DFT-PBEsol run on α-cristobalite SiO2(101) with 4.9 single silanols per nm², band of the O-H stretch of OH bonded to Hf and Si (one mode per cell) at the reacting site before the step O-Hf(OMe)3* → O-HfH(OMe)2* + H2C=O (earlier: Hf(OMe)4 monomer binds at O-H and loses OMe as MeOH), 1.6 nm² cell (remark: such values missed their lab check in r2SCAN+rVV10) finished: harmonic wavenumber = 3490 cm-1
rev-vdW-DF2 run on amorphous Si₃N₄ with 4.3 NH₂/nm² and 4.3 NH/nm², band of the rock of NH2 bonded to Si (mixed with the Si-N stretch of NH2 bonded to Si; the lower in wavenumber of 2 such; 3 modes per cell) at the reacting site before the step N-H* + SiMe3(NMe2) → N-SiMe3* + HNMe2, A_cell = 1.2 nm² (remark: such values missed their lab check in r2SCAN+rVV10; one small patch, and a learned potential made the glass) finished: intensity-weighted mean harmonic frequency = 845 cm-1
DFT-PBEsol run on bare GaN(10-10), band of the symmetric N-C stretch of CH3 bonded to N (4 modes per cell) at the reacting site after the step Hf(NMe2)4 → Hf(NMe2)3* + NMe2*, A_cell = 1.0 nm² (remark: the product may have lower forms) finished: intensity-weighted mean harmonic frequency = 929 cm-1
rev-vdW-DF2 run on hydroxylated hexagonal La2O3(0001), with 10.0 OH per nm², band of the bend of OH bonded to Hf and two La (the highest in wavenumber of 3 such; one mode per cell) at the reacting site after the step O-H* + HfCl4 → O-HfCl3* + HCl, 1.2 nm² cell (remark: such values missed their lab check in r2SCAN+rVV10; one of several forms of this termination; the product may have lower forms) finished: harmonic wavenumber = 827 cm-1
DFT-r2SCAN run on zinc-blende GaP (space group F-43m), Mg on Ga's site next to Si on Ga's site, charge 0, Cs symmetry, local vibrational mode: the 3rd highest of 4 found about its light atoms finished: harmonic wavenumber = 446 cm-1, harmonic frequency calculated in the 64-atom host supercell with one k-point = 448 cm-1, harmonic wavenumber for ²⁸Si → ³⁰Si isotopic substitution at the Si atom of the defect = 438 cm-1
r²SCAN+rVV10 run on bare Mo(110) surface, band of the skeletal bend at N bonded to two C and two Mo (mixed with the skeletal bend at Mo bonded to 10 Mo and N; one mode per cell) at the reacting site after the step SiH3(NiPr2) → SiH3* + NiPr2*, A_cell = 1.1 nm² (remark: such values missed their lab check in r2SCAN+rVV10; the product may have lower forms) finished: harmonic wavenumber = 578 cm-1, ω_harm (D in place of H) = 534 cm-1
rev-vdW-DF2 run on bare Ir(111) surface, band of the symmetric C-H stretch of CH3 bonded to Ir (one mode per cell) at the reacting site before the step Me* → CH2* + H* (earlier: Me is adsorbed alone), A_cell = 1.0 nm² (remark: such values missed their lab check in r2SCAN+rVV10) finished: harmonic wavenumber = 2929 cm-1
DFT-PBEsol run on hydroxylated m-HfO₂(-111) surface (OH coverage: 2.3 nm⁻² terminal, 2.3 nm⁻² bridging), band of the bend of CH bonded to two C and Ru (mixed with the C-C stretch of CH bonded to two C and Ru; the 4th highest in wavenumber of 6 such; 2 modes per cell) at the reacting site after the step O-H* + RuCp2 → O-Ru(C5H5)* + CpH, A_cell = 1.3 nm² (remark: such values missed their lab check in r2SCAN+rVV10; the product may have lower forms) finished: intensity-weighted mean harmonic frequency = 985 cm-1
rev-vdW-DF2 run on adsorbate-free Si(100) with tilted dimers in a p(2×2) arrangement, band of the antisymmetric N-C stretch of CH3 bonded to N (the highest in wavenumber of 3 such; one mode per cell) at the reacting site after the step HfCp(NMe2)3 → Hf(C5H5)(NMe2)2* + NMe2*, A_cell = 1.2 nm² (remark: the product may have lower forms) finished: harmonic wavenumber = 1156 cm-1
PBEsol at r²SCAN's lattice run on rutile tin dioxide, (In_Sn–N_O) defect complex, charge +4, C1 symmetry, local vibrational mode: the 3rd highest of 4 (remark: its lab check passed, but had no case like this; may lie within the host's longitudinal optical band) finished: harmonic wavenumber = 793 cm-1
DFT-PBEsol run on bare Al(111) surface, band of the bend of CH bonded to two C and Ru (the 5th highest in wavenumber of 6 such; 2 modes per cell) at the reacting site after the step RuCp2 → Ru(C5H5)* + C5H5*, A_cell = 1.1 nm² (remark: such values missed their lab check in r2SCAN+rVV10; the product may have lower forms) finished: intensity-weighted mean harmonic frequency = 856 cm-1
DFT-PBEsol run on amorphous InGaZnO4 with 6.9 OH per nm², band of the bend of OH bonded to Ga and In (the higher in wavenumber of 2 such; one mode per cell) at the reacting site before the step O-H* + O-SiMe2(NMe2)* → (O)2SiMe2* + HNMe2 (earlier: SiMe2(NMe2)2 binds at O-H and loses NMe2 as HNMe2), 1.2 nm² cell (remark: such values missed their lab check in r2SCAN+rVV10; one small patch, and a learned potential made the glass) finished: harmonic wavenumber = 1328 cm-1
RPBE at r²SCAN's lattice run on zinc-blende gallium arsenide (space group F-43m), (As_Ga–B_Ga) defect complex, charge +1, Cs symmetry, local vibrational mode: the highest of 3 finished: harmonic frequency calculated in the 64-atom host supercell with one k-point = 539 cm-1
PBEsol at r²SCAN's lattice run on 3C-silicon carbide, (B_C–B_Si) defect complex, 3C polytype, charge -1, C3v symmetry, local vibrational mode: the highest of 2, mostly of atoms other than the defect's B and B, in a phonon gap (remark: its lab check passed, but had no case like this) finished: harmonic wavenumber = 715 cm-1
rev-vdW-DF2 run on bare Rh(111) surface, band of the umbrella of CH3 bonded to O (one mode per cell) at the reacting site before the step OMe* → O* + CH3* (earlier: OMe is adsorbed alone), A_cell = 1.0 nm² (remark: such values missed their lab check in r2SCAN+rVV10) finished: harmonic wavenumber = 1395 cm-1
PBEsol at r²SCAN's lattice run on HfSiO4 (space group I41/amd), P on Si's site next to Si on Hf's site, charge +1, Cs symmetry, local vibrational mode: the 2nd highest of 2 (remark: its lab check passed, but had no case like this; the structure may be metastable in r2SCAN; may lie within the host's longitudinal optical band) finished: harmonic wavenumber = 1122 cm-1
DFT-r2SCAN run on cubic yttrium oxide (space group Ia-3), (Ge_Y–N_O) defect complex, charge +1, C1 symmetry, local vibrational mode: the highest of 4 (remark: its lab check passed, but had no case like this) finished: harmonic wavenumber = 670 cm-1, harmonic vibrational frequency with the defect's ¹⁴N replaced by ¹⁵N = 665 cm-1